Calculated properties

Task: estimate the r²SCAN+rVV10 result for RbCaAs in Pnma.
Answer: formation energy -1.01 eV/atom

Q: What does r2SCAN meta-GGA give for RhIrSi$_{2}$ in P2$_{1}$/m, No. 11 (spin-paired calculation)?
A: The formation energy is -0.80 eV/atom.

Task: estimate the r²SCAN+U result for LiFeCr$_{2}$O$_{7}$ in C2, No. 5.
Answer: formation energy -1.81 eV/atom

Q: What does r2SCAN meta-GGA give for CsKVF$_{7}$ in Pmmn, No. 59?
A: The formation energy is -3.04 eV/atom.

Task: estimate the r2SCAN meta-GGA result for cubic CuZrF$_{6}$.
Answer: formation energy -3.16 eV/atom

Q: What does HSEsol give for RbAuTe in Pmma, No. 51?
A: The formation energy is -0.72 eV/atom.

Q: What does r2SCAN meta-GGA give for ZrTaCoB$_{6}$ in Pmma, No. 51?
A: The formation energy is -0.67 eV/atom.

Q: What does r2SCAN meta-GGA give for RbGdCl$_{4}$ in P-1, No. 2?
A: The formation energy is -2.53 eV/atom.